DFT results

[DD-RSH-CAM] magnesium monoxide, Li_Mg: Li displacement from the ideal lattice site, charge state +1 = 0.37 angstrom